1. ScGaMoO6 (P42nm): r²SCAN ⟨V_Bader⟩(Sc) 8.3 Å^3, ⟨V_Bader⟩(Ga) 7.0 Å^3, ⟨V_Bader⟩(Mo) 8.4 Å^3, ⟨V_Bader⟩(O) 12.6 Å^3
2. C12H15N3O4 (P1): r²SCAN+rVV10 ⟨V_Bader⟩(C) 8.5 Å^3, ⟨V_Bader⟩(H) 5.2 Å^3, ⟨V_Bader⟩(O) 15.9 Å^3, ⟨V_Bader⟩(N) 13.8 Å^3
3. Ba2PtZn6 (P-3m1): r²SCAN ⟨V_Bader⟩(Ba) 26.9 Å^3, ⟨V_Bader⟩(Pt) 27.6 Å^3, ⟨V_Bader⟩(Zn) 20.4 Å^3
4. V7S12 (C2/m): r²SCAN+rVV10 ⟨V_Bader⟩(V) 9.1 Å^3, ⟨V_Bader⟩(S) 21.1 Å^3
5. Ag6Zn4Al (Cmcm): r²SCAN ⟨V_Bader⟩(Ag) 18.7 Å^3, ⟨V_Bader⟩(Zn) 13.4 Å^3, ⟨V_Bader⟩(Al) 11.2 Å^3
6. AlGa4In3Ba2 (P-4m2): r²SCAN ⟨V_Bader⟩(Ba) 27.8 Å^3, ⟨V_Bader⟩(In) 26.6 Å^3, ⟨V_Bader⟩(Ga) 24.7 Å^3, ⟨V_Bader⟩(Al) 20.0 Å^3
7. C15H21NO3 (P2_1): r²SCAN+rVV10 ⟨V_Bader⟩(C) 8.5 Å^3, ⟨V_Bader⟩(H) 6.5 Å^3, ⟨V_Bader⟩(O) 14.0 Å^3, ⟨V_Bader⟩(N) 11.4 Å^3
8. Y6P2TeSe3 (C2/m): r²SCAN ⟨V_Bader⟩(Y) 16.0 Å^3, ⟨V_Bader⟩(P) 31.3 Å^3, ⟨V_Bader⟩(Te) 37.6 Å^3, ⟨V_Bader⟩(Se) 32.8 Å^3